Q: What does r2SCAN+rVV10 give for PtS3SeW (Cm, no. 8)?
A: The average distance from the W site to its 6 nearest neighbors is 2.460 Å.

Task: estimate the r2SCAN+rVV10 result for SeTe7W4 (Cm, no. 8).
Answer: average distance from the W site to its 6 nearest neighbors 2.699 Å

Q: What does r²SCAN give for CN3V2W2 (Pm, no. 6)?
A: The average distance from the W site to its 6 nearest neighbors is 2.168 Å.

Q: What does r2SCAN+D3(BJ) give for Hf2S4Se4TaW (C2/m, no. 12)?
A: The average distance from the W site to its 6 nearest neighbors is 2.491 Å.

Q: What does r²SCAN give for MgSe4W (P2/c, no. 13)?
A: The average distance from the W site to its 6 nearest neighbors is 2.514 Å.

Q: What does HSE06 give for O5SrWZn (C2/c, no. 15)?
A: The average distance from the W site to its 6 nearest neighbors is 1.907 Å.

Task: estimate the r2SCAN+rVV10 result for SSe5W2Zr (Cm, no. 8).
Answer: average distance from the W site to its 6 nearest neighbors 2.561 Å